| Compound | Symmetry | System | Functional | Calculated largest spacing between adjacent energy levels near the Fermi level [eV] | Calculated E_LUMO − E_HOMO [eV] |
|---|---|---|---|---|---|
| In2Si2O7 | C2/m | Li substituting for In, 1 in 6 | r2SCAN+rVV10 | 3.437 | 0.000 |
| TlInBr3 | R3 | Ga_Tl defect (site 1 of 2), 1-in-6 replacement | DD-r2SCANH | 3.071 | 3.071 |